When InAs (F-43m) with S on 1.56% of the As sites (2.8×10²⁰ cm⁻³) (periodic array of neutral dopants, at the undoped r2SCAN+rVV10 lattice) is calculated with r2SCAN (remark: the same calculation in HSE06 missed its lab check), the spin-orbit correction to the optical effective mass m*_opt in a rigid-band model of the pristine host at equal electron density is 0.0 %.

When heavily doped Si (Fd-3m) with Bi substituting for 0.781% of the host atoms (3.9×10²⁰ cm⁻³) (neutral dopants in a periodic supercell, undoped r2SCAN lattice parameters) is calculated with r2SCAN (remark: the same calculation in HSE06 missed its lab check), the spin-orbit correction to the optical effective mass m*_opt in a rigid-band model of the pristine host at equal electron density is 0.0 %.

We ran r2SCAN on GaN (P63mc) with Te on 2.78% of the N sites (1.2×10²¹ cm⁻³) (periodic array of neutral dopants, at the undoped r2SCAN lattice) (remark: the same calculation in HSE06 missed its lab check) and found that its spin-orbit correction to the optical effective mass m*_opt in a rigid-band model of the pristine host at equal electron density is 0.0 %.

When the Ia-3 phase of In2O3 with tantalum incorporated at 3.12% of its indium sites (9.5×10²⁰ dopants per cm³) (periodic array of neutral dopants, site beside 6 O, at the undoped r2SCAN lattice, site symmetry 2) is calculated with r2SCAN (remark: the same calculation in HSE06 missed its lab check; another form is close in energy, and other methods may prefer it), the spin-orbit correction to the optical effective mass m*_opt in a rigid-band model of the pristine host at equal electron density is 0.0 %.

We ran r2SCAN on r2SCAN+rVV10 geometries on 2H-stacked MoS2 (P63/mmc) in which tantalum substitutes for 2% of the molybdenum atoms (impurity density 3.7×10²⁰ cm⁻³) (charge-neutral periodic doped supercell of the layered bulk, at the pristine r2SCAN+rVV10 lattice parameters) (remark: the same calculation in HSE06 missed its lab check) and found that its relative SOC shift of the hole optical mass in the pristine crystal under equivalent rigid-band hole doping is 0.0 %.

When SiGe (F-43m) with B on 0.926% of the Ge sites (2.2×10²⁰ cm⁻³) (ordered alloy, periodic array of neutral dopants, at the undoped r2SCAN lattice) is calculated with r2SCAN (remark: the same calculation in HSE06 missed its lab check), the relative SOC shift of the hole optical mass in the pristine crystal under equivalent rigid-band hole doping is 18 %.

We ran r2SCAN on InAs (F-43m) at a substitutional Mg doping level of 6.6×10²⁰ cm⁻³ (In-site dopant fraction x = 3.7%) (periodically arranged neutral dopants, cell fixed to the undoped r2SCAN+rVV10 one) (remark: the same calculation in HSE06 missed its lab check) and found that its relative SOC shift of the hole optical mass in the pristine crystal under equivalent rigid-band hole doping is 23 %.